DFT results

We ran DFT (r2SCAN) on Au3InAl (P21/m) and found that its unit-cell edge length a is 5.438 Å, its b-axis lattice constant is 4.321 Å, its cell parameter along the c axis is 8.085 Å, its density ρ is 12.81 g cm⁻³, its ⟨dNN⟩ is 2.676 Å and its interaxial angle β in the conventional cell is 91.53 deg.
When a tungsten-on-aluminum substitution in B2 FeAl (1 in 16) is calculated with DFT (PBEsol), the unit-cell edge length a is 2.850 Å, the avg. dopant–NN distance (8 neighbors) is 2.477 Å and the atomic volume change ΔΩ/Ω0 is 0.499 %.
When CoNiSi2 (P21) is calculated with DFT (r2SCAN), the unit-cell edge length a is 4.411 Å, the b-axis lattice constant is 4.416 Å, the cell parameter along the c axis is 4.419 Å, the density ρ is 6.706 g cm⁻³, the ⟨dNN⟩ is 2.312 Å and the interaxial angle β in the conventional cell is 90.25 deg.
When a cobalt-on-ruthenium substitution in RuB (P-6m2) (1 in 18) is calculated with DFT (r2SCAN), the unit-cell edge length a is 2.854 Å, the cell parameter along the c axis is 2.828 Å, the avg. dopant–NN distance (6 neighbors) is 2.140 Å and the atomic volume change ΔΩ/Ω0 is -0.813 %.